We ran HSE06 on Sc$_{7}$Pt$_{2}$S$_{2}$ (space group Imm2) and found that its computed band gap is 0.0 eV.
We ran HSE06 on CdAsP (space group Pna21) and found that its computed band gap is 1.8 eV.
We ran r2SCAN on GdNiGe3 (space group Cmmm) and found that its computed band gap is 0.0 eV.
We ran r²SCAN+rVV10 on NiTiTe$_{2}$ (space group Cmce) and found that its computed band gap is 0.0 eV.
We ran HSE06 on cristobalite-like GeSe$_{2}$ (space group I$\bar{4}$2d) and found that its computed band gap is 2.4 eV. Measurements on GeSe2 (amorphous) find an optical gap of 2.2 eV (optical absorption).
When RbAlO$_{2}$ (space group Fd$\bar{3}$m) is calculated with HSE06, the computed band gap is 5.1 eV.
When AgNO$_{2}$ (space group Imm2) is calculated with HSE06, the computed band gap is 2.7 eV.
We ran HSE06 on ZrTi$_{7}$V$_{16}$O$_{56}$ (space group R$\bar{3}$) and found that its computed band gap is 3.5 eV.
When Ag3TaSe4 (space group P-43m) is calculated with HSE06, the computed band gap is 2.5 eV.
When Ag$_{16}$GaAl$_{8}$B$_{7}$S$_{32}$ (space group I$\bar{4}$) is calculated with B3LYP, the computed band gap is 3.3 eV.
We ran DD-r²SCANH with spin-orbit coupling on NaCuS$_{2}$ (space group P2$_{1}$/c) and found that its computed band gap is 2.0 eV.
We ran HSE06 on Rb$_{2}$MgCl$_{4}$ (space group I4/mmm) and found that its computed band gap is 6.4 eV.
We ran HSEsol on AgPb$_{7}$Sn$_{8}$Te$_{16}$ (space group P1) and found that its computed band gap is 0.0 eV.
When Co$_{3}$Al$_{2}$Si (space group P$\bar{3}$m1) is calculated with r2SCAN, the computed band gap is 0.0 eV.
We ran DD-r²SCANH with spin-orbit coupling on Na$_{2}$WTe$_{4}$O$_{12}$ (space group C2/c) and found that its computed band gap is 4.8 eV.
When Pb2OF2 (space group P42/nmc) is calculated with HSE06, the computed band gap is 3.8 eV.